Calculated properties

| crystal | symmetry | case | theory | result | lab value |
|---|---|---|---|---|---|
| Pt2Pd2Sn(110) surface | C2/m, No. 12 | t_film = 10.2 Å | r2SCAN meta-GGA | mean density of states in a window of roughly ±0.2 eV centred on E_F 0.706 states/eV per atom | - |
| hexagonal Ga2S3 | P6_1, No. 169 | antimony-for-gallium substitution (Sb_Ga) (site 1 of 2), on 1 of 12 sublattice sites | r2SCAN meta-GGA | calculated widest gap in the density of states around E_F 2.006 eV; calculated E_LUMO − E_HOMO 2.006 eV | undoped Ga2S3 (Cc): band gap 3.2 eV |